Compound & Symmetry & Method & Result \\
\hline
CoTcO$_{4}$Br & #2 & DFT-HSE06 & calculated bandgap energy 2.2 eV \\
Pt$_{2}$CuGa$_{3}$ & #167 & DFT-r2SCAN & calculated band gap with SOC 0.00 eV \\
AgTi$_{2}$Se$_{4}$ & #10 & DFT-r2SCAN & elastic stiffness constant C$_{11}$ 115 GPa; elastic stiffness constant C$_{12}$ 37.3 GPa; elastic stiffness constant C$_{13}$ 31.1 GPa; elastic stiffness constant C$_{22}$ 112 GPa; elastic stiffness constant C$_{23}$ 35.3 GPa; elastic stiffness constant C$_{33}$ 69.9 GPa \\
CsKTl$_{2}$I$_{4}$ & #10 & r²SCAN shifted to the HSE06 gap + spin-orbit coupling & refractive index at 589 nm normal to the bc plane 2.10; n$_{b}$(589 nm) 2.13; c-axis refractive index at 589 nm 2.14 \\
K$_{4}$TlI$_{5}$ & #139 & r²SCAN+rVV10 & I 5p-band center vs. VBM (occupied states) -1.46 eV \\
Rb$_{3}$Ca$_{2}$CuCl$_{9}$ & #12 & r²SCAN+rVV10 & shortest Cu–Cl bond length 2.25 Å; shortest Ca–Cl bond length 2.66 Å; shortest Rb–Cl bond length 3.29 Å \\
CaIn2SnBr6 & R3 & r²SCAN+rVV10 shifted to the HSE06 gap & direct absorption onset at α = 1 μm⁻¹ 3.65 eV; calculated optical absorption onset relative to E$_{g}$ 0.18 eV; direct absorption onset at α = 10 μm⁻¹ 3.95 eV; direct optical absorption coefficient α at λ = 589 nm 0.00 per μm; ideal solar cell efficiency for a 0.5 μm thick absorber with direct absorption only 0.9 % \\
PdCu3Al4 & P4/mmm & DFT-r2SCAN & compression modulus 144 GPa \\
Mg$_{2}$Ir$_{5}$Si$_{3}$ & #36 & DFT-r2SCAN & ⟨V$_{Bader}$⟩(Mg) 5.1 Å³; ⟨V$_{Bader}$⟩(Ir) 21.2 Å³; ⟨V$_{Bader}$⟩(Si) 9.3 Å³ \\
Ba$_{2}$BeUS$_{5}$ & #36 & r²SCAN+rVV10 & energy separation to the next valence band of the same spin 0.00 eV \\
KPbAs & P63mc & r²SCAN+rVV10 shifted to the HSE06 gap & zero-frequency electronic refractive index 3.29; electronic dielectric constant 10.8; index of refraction n for 589 nm light 4.01; birefringence Δn at long wavelengths 0.464; Δn(589 nm) 1.194; direct absorption onset at α = 1 μm⁻¹ 0.86 eV \\
AcPtH2 & R-3m & DFT-r2SCAN & N_6d(E$_{F}$) of Ac in states/(eV·Ac atom) 0.81; N_5f(E$_{F}$) of Ac in states/(eV·Ac atom) 0.089; N_5d(E$_{F}$) of Pt in states/(eV·Pt atom) 0.13; N_1s(E$_{F}$) of H in states/(eV·H atom) 0.023 \\